DFT results

Compound, Space group, Case, Method, Result
Cu1 N16 Na15 O16 Si16, P1, -, r²SCAN, net magnetic moment μ 0.00 μB/atom
Ir2 Ni37 O40(001) surface, P-1, on: cation, r2SCAN+U, energy change upon CO adsorption on a metal or metalloid ion -3.13 eV; energy change upon H2O adsorption on a metal or metalloid ion -0.98 eV; ΔΔE_ads(CO − H2O) at a metal/metalloid ion site -2.15 eV
Cs1 O5 Te1 V1, P21/c, -, r2SCAN+rVV10, formation energy from the elements -2.01 eV atom⁻¹
Nb1 O6 Re1(001) surface, P21, -, "HSE06, as a correction to r2SCAN+rVV10", "ionization energy (HSE06) 9.78 eV; E_vac − E_CBM (HSE06, most stable face) 6.56 eV"
Au1 Cu1 Si2 Ti2, P-4m2, -, r²SCAN, net magnetic moment μ 0.00 μB/atom
Cu3 In4 Ni8 Sn4, Amm2, -, r²SCAN, average volume per atom 15.7 Å³/atom
Nb1 P8 Zr3(10-2) surface, Pm, -, r²SCAN, surface energy σ 1.19 J/m2
N10 Sc9 Th1, Cmmm, -, r²SCAN, formation energy from the elements -2.06 eV atom⁻¹
F1 O2 W1, P4/mmm, -, r²SCAN, shear modulus μ 96 GPa; Young's modulus of elasticity 248 GPa
B5CN4, Pmma, (010) surface, GGA-PBEsol, surface energy σ 3.00 J/m2
O4 Th1 Zr1, P2/c, -, HSEsol, formation energy from the elements -3.86 eV atom⁻¹
Al1 Ge1 Mg1 Nd1 Te2, R-3m, -, r²SCAN, theoretical density 5.14 g/cm³; E_hull (compound itself excluded from the hull) 122 meV per atom
Ge3 Nd5 Ru1, Pnma, spin-paired calculation, r²SCAN, formation energy from the elements -0.77 eV atom⁻¹
Hg4 Mg1 S5, I-4m2, P substituting for S, "the study of a defect (r2SCAN+rVV10, against HSE06's band edges, with one trapped carrier's self-interaction removed)", defect formation energy at mid-gap under the most favorable growth conditions 1.19 eV
Cu3 Li1 Pt5, P-3m1, -, r²SCAN, theoretical density 15.70 g/cm³; E_hull (compound itself excluded from the hull) 34 meV per atom; energy of cohesion 4.90 eV atom⁻¹; electronic DOS g(EF) 0.49 per eV per atom
Al2 O7 Si2, Aea2, F substituting for O, "the study of a defect (r2SCAN, against HSE06's band edges, with one trapped carrier's self-interaction removed)", defect formation energy at mid-gap under the most favorable growth conditions 0.45 eV